Calculated properties

Formula, System, Method, Result
gaseous AlCl2(OPh)⁺, "doublet, cation of: dichloro(phenoxo)aluminium", ωB97X-D3(BJ), zero-point energy 2.687 eV
gaseous Rh(C5Me5)⁻, "quartet, anion of: (pentamethylcyclopentadienyl)rhodium", ωB97X-D3(BJ), zero-point energy 6.016 eV
gaseous SnF4(SMe2), name: (dimethyl sulfide)tetrafluorotin, ωB97X-D3(BJ), zero-point energy 2.365 eV
gaseous HfCl2(OMe)2, name: dichlorodimethoxohafnium, ωB97X-D3(BJ), zero-point energy 2.338 eV
gaseous MoO2Cl(OH)⁺, "doublet, cation of: chloro(hydroxo)dioxomolybdenum", ωB97X-D3(BJ), zero-point energy 0.556 eV; lowest harmonic vibrational frequency 173 cm^-1; highest harmonic frequency ω_max 3779 cm^-1
gaseous Y(vinyl)Cl2⁻, "doublet, anion of: dichloro(vinyl)yttrium", ωB97X-D3(BJ), zero-point energy 1.138 eV; lowest harmonic vibrational frequency 50 cm^-1; highest harmonic frequency ω_max 3131 cm^-1
gaseous In(CF3)3⁻, "doublet, anion of: tris(trifluoromethyl)indium", ωB97X-D3(BJ), zero-point energy 1.043 eV
gaseous TeH(SH)⁻, "doublet, anion of: hydrido(sulfanyl)tellurium", ωB97X-D3(BJ), zero-point energy 0.375 eV
gaseous Ir(iPr-amd), "name: (N,N'-diisopropylacetamidinato)iridium", ωB97X-D3(BJ), zero-point energy 6.681 eV
gaseous W(CO)5, name: pentacarbonyltungsten, ωB97X-D3(BJ), zero-point energy 1.132 eV
gaseous Fe(CO)(NO)2, name: carbonyldinitrosyliron, ωB97X-D3(BJ), zero-point energy 0.584 eV; lowest harmonic vibrational frequency 41 cm^-1; highest harmonic frequency ω_max 2196 cm^-1
gaseous NbF3Cl2⁺, "doublet, cation of: dichlorotrifluoroniobium", ωB97X-D3(BJ), zero-point energy 0.268 eV; lowest harmonic vibrational frequency 32 cm^-1; highest harmonic frequency ω_max 820 cm^-1